Calculated properties

orthorhombic LaTiO3; OFR2; electronic DOS in a window of about ±0.4 eV centered on the Fermi energy 0.503 states/eV per atom
Pd2Ag7 (P-31m), (0001) surface, 20.8 Å thin film; r2SCAN+SOC (remark: doubtful: it includes the strain energy of another functional's geometry); surface energy per unit area 0.94 J/m^2
Zr4Zn3Al (P4/mmm), (110) surface, 8.6 Å film; r2SCAN+SOC (remark: doubtful: it includes the strain energy of another functional's geometry); surface energy per unit area 1.71 J/m^2
NaPb2O6I (P21/c), fluorine on the oxygen site (FO) (site 3 of 3), 1 out of 24; HSE06; lattice parameter a 6.091 angstrom; b lattice parameter 5.766 angstrom; c-axis lattice parameter 10.23 angstrom; change in average atomic volume 2.265 %
ZrTiPd (I4mm), hafnium on the titanium site (HfTi), 1 out of 9; PET-OMat-S (machine-learned potential); energy of substitution -0.09 eV
GaAl2As2Sb (Imm2), neutral arsenic vacancy defect (VAs), 30-atom cell, chemical potentials of the pure elements; MS-B86bl (remark: doubtful: it includes the strain energy of another functional's geometry); formation energy 3.82 eV
BaCaGe (Pnma), magnesium on the calcium site (MgCa), 1 out of 8; LDA (remark: doubtful: it includes the strain energy of another functional's geometry); energy of substitution 0.41 eV
B19 TiAu; SCAN+rVV10; net spin moment 0.53 Bohr magnetons per atom